Simulation summary

Compound; Space group; Theory; Bulk elastic modulus [GPa]
Mg4SeSTe2; I-4; PBEsol+D3; 45